Simulation summary

DFT (r2SCAN) run on cassiterite (stannic oxide), V_O center, net charge 0 e (remark: the vacancy's electrons may be shared out unevenly) finished: Sn Bader charge averaged over 2 atoms of the type with the lower signed value among 2 types 2.0 Å from the defect center = 2.12 e, Bader charge of one Sn atom 2.0 Å from the defect center (higher value of the 2 types at that distance) = 2.22 e, O Bader charge (one atom, 2.6 Å from the defect center) = -1.26 e, average Bader charge of 8 O atoms 2.9 Å from the defect center = -1.28 e, average Bader charge of 2 O atoms 3.2 Å from the defect center = -1.28 e, average Bader charge of 2 O atoms 3.5 Å from the defect center = -1.29 e